Crystal; Symmetry; Functional; net spin moment [μB/atom]; experiment
FeCoAl; P-3m1; r²SCAN; 0.97; -
AuLuSn; P63mc, hexagonal; r²SCAN; 0.00; -
CuO4S; Pnma, orthorhombic; r²SCAN; 0.00; -
B2O5Si; C2, monoclinic; r²SCAN; 0.00; -
ClLiNa6Se3; P63mc, hexagonal; r2SCAN+rVV10; 0.00; -
Ba2O6ReZr; P4/mmm, tetragonal; r²SCAN; 0.00; -
CoO5SiV; Cc, monoclinic; r2SCAN+U; 0.00; -
CuNTeTh; P4/nmm, tetragonal; r2SCAN+D4; 0.00; -
CaNiSi; P4/nmm, tetragonal; r2SCAN+rVV10; 0.00; -
Li3Zn; Fm-3m, cubic; GGA-PBE; 0.00; -
Ba4NiSbO8; Cmmm; r2SCAN+U; 0.00; -
Mn3AlC; Pm-3m; r²SCAN; 0.00; saturation moment per atom = 0.75 μB (cubic perovskite)
Ag5Hg2Cl9; I4/mmm; r²SCAN; 0.00; -
O4Pb2Pu; P4/nmm, tetragonal; r2SCAN+rVV10; 0.00; -
F6GaLiMg; P-31c, trigonal; GGA-PBE; 0.00; -
B2Pd4Rb; Cmmm, orthorhombic; r2SCAN+rVV10; 0.00; -
BiInO5Ra2; Cc, monoclinic; r²SCAN; 0.00; -
BCsF4; P4/nbm, tetragonal; HSE; 0.00; -
GdPdZn; P-62m, hexagonal; r²SCAN; 0.00; -
KO6Pb2Re; P21/m, monoclinic; r²SCAN; 0.00; -
InMgPd2; Fm-3m, cubic; r²SCAN; 0.00; -
CaO4S; I-42m, tetragonal; GGA-PBE; 0.00; -
BiK2LaTe4; P2/m, monoclinic; HSE; 0.00; -
La4BiO4Br; Cmmm; r²SCAN; 0.00; -